Simulation summary

1. hexagonal BN, Ta substituting for B: r2SCAN+rVV10 with HSE06 band edges (remark: spin-orbit coupling matters here, and is left out; less sure for a partly filled d or f shell; the host's gap may be too narrow) transition level above valence band (+1/0) 3.07 eV, transition level below conduction band (+1/0) 2.44 eV, transition level above valence band (0/-1) 4.45 eV, transition level below conduction band (0/-1) 1.07 eV
2. structurally rearranged amorphous Si3N4 surface bearing NH2 and NH groups, one impact of a neutral 15 eV Ar atom, incident along the normal, aimed at a point 0.1 Å from the middle of the widest gap between the top atoms, on a line that passes 1.87 Å from H 2.1 Å below the top and 0.54 Å from N 3.1 Å below the top, slab at 0 K: RPBE molecular dynamics (remark: not checked against measurements; one trajectory, not a mean; a learned potential made the glass) kinetic energy of the reflected Ar 2.50 eV, share of its energy that the reflected Ar keeps 16.7 %
3. adsorbate-free InP(110), reaction H2S(g) → SH* + H* (dissociative adsorption; SH goes to the In atom and H to the P atom) at two bonded surface atoms (bare In and bare P), periodic cell with a 1.47 nm² cross section: transition-state theory on rev-vdW-DF2//r2SCAN+rVV10 (remark: r2SCAN+rVV10 missed its lab check on barriers) log10 of the rate of crossing the barrier in s⁻¹ (from the gas at 1 Torr, per free site, 400 °C) 2.4, log10 of the rate of crossing the barrier in s⁻¹ (from the gas at 1 Torr, per free site, 550 °C) 2.5, log10 of the rate of crossing the barrier in s⁻¹ (from the gas at 1 Torr, per free site, 700 °C) 2.6, log10 of the rate constant of crossing the barrier in s⁻¹ (from the adsorbed state, 400 °C) 7.3, log10 of the rate constant of crossing the barrier in s⁻¹ (from the adsorbed state, 550 °C) 8.3, log10 of the rate constant of crossing the barrier in s⁻¹ (from the adsorbed state, 700 °C) 9.1
4. near-interface Ga dangling bond backed by three N, SiO2 on the polar faces of GaN, 0.7 Å into the GaN from interface 1, the Ga face, (0001), of GaN against SiO2, total charge 0, reaction: Ga-H + HF → Ga-F + H2: HISS (remark: one path at one site in one model; the H2 is bound to the site; an end point may not be fully relaxed; more than one step, with one saddle converged; not checked against measurements) forward barrier 0.30 eV